Calculated properties

CoF6NaRb2 (Immm, no. 71), (001) surface, terminated by F over 2 Rb, from the bulk band edges by r2SCAN+U => conduction band minimum below the vacuum level 4.02 eV
ordered Hf0.5Ti0.5O2 (I41/a, no. 88), (112) surface, terminated by O over 2 O, from the bulk band edges by HSE06 => conduction band minimum below the vacuum level 2.93 eV
N2ScY (R-3m, no. 166), (10-14) surface, terminated by N2ScY over N2ScY, from the bulk band edges by HSE06 => conduction band minimum below the vacuum level 2.87 eV
α-Mg2O7P2, (010) surface, terminated by Mg over Mg and 2 O, from the bulk band edges by r2SCAN => conduction band minimum below the vacuum level 0.57 eV
ClHMnO (Pnma, no. 62), (101) surface, terminated by Cl over Cl, from the bulk band edges by r2SCAN+U+rVV10 => conduction band minimum below the vacuum level 2.88 eV
MgGa2SiAs4 (I-42m), (110) surface, ending in MgSiAs2 over As, from the bulk band edges by r2SCAN => conduction band minimum below the vacuum level 3.96 eV
B6GaO18Sr6Y (R-3, no. 148), (3-2-12) surface, terminated by O over O and 2 O, from the bulk band edges by r2SCAN => conduction band minimum below the vacuum level 0.88 eV
Ba2Sn (Pnma, no. 62), (100) surface, terminated by Ba over Ba, from the bulk band edges by r2SCAN => conduction band minimum below the vacuum level 1.63 eV
O2Te (P-1, no. 2), (-111) surface, terminated by O over O and O2Te, from the bulk band edges by HSE06 => conduction band minimum below the vacuum level 2.68 eV
BrCsF (I4/mmm, no. 139), (001) surface, terminated by F over Cs, from the bulk band edges by r2SCAN+rVV10 => conduction band minimum below the vacuum level 2.57 eV
CoCuO3 (R-3, no. 148), (0001) surface, terminated by Cu over 3 O, from the bulk band edges by HSE06 => conduction band minimum below the vacuum level 4.67 eV
F3Y (P-3c1, no. 165), (0001) surface, terminated by 3 F over F, from the bulk band edges by r2SCAN => conduction band minimum below the vacuum level 1.01 eV